Simulation summary

Crystal & Case & Theory & Remark & Transition-state energy relative to the separated reactants [eV] & Activation barrier relative to the adsorbed state [eV] & TS energy on the inhibited surface relative to that on the uninhibited surface, each at its best site [eV] \\
\hline
methylated amorphous SiO$_2$ with 2.8 × 10¹⁴ Si-CH$_3$/cm² and 1.4 × 10¹⁴ OH/cm² (SiOCH model) & reaction O-H* + Ru(tmm)(CO)3 → O-Ru(CO)3(tmm·H)* (Ru(tmm)(CO)3 = tricarbonyl(trimethylenemethane)ruthenium) at a full inhibitor layer of 1,3-dimethylimidazol-2-ylidene (bound by IMe + H* → C5H9N2*; 0.7 per nm²), supercell area of 1.45 nm² & rev-vdW-DF2//r²SCAN+rVV10 & not checked against measurements; from a constrained structure, not a true saddle; one patch of a glass that a learned potential made; the slab may have a lower form; the true top may be higher & 0.52 & 0.99 & 0.05 \\